Task: estimate the r2SCAN+SOC result for the (100) face of tetragonal W3Si4 in I4/mmm (6.3 Å thin film).
Answer: density of states N(E) averaged over approximately E_F ± 0.2 eV 0.595 states/eV per atom